Computed values

Compound & Symmetry & Functional & Result \\
\hline
Fe2Co3Pt2Ni & Pmm2 & EAM (force field) & volume 11.6 Å³/atom \\
Zn4S2SeTe & P3m1 & r2SCAN meta-GGA & hole mass (harmonic mean over directions) 0.328 m_e \\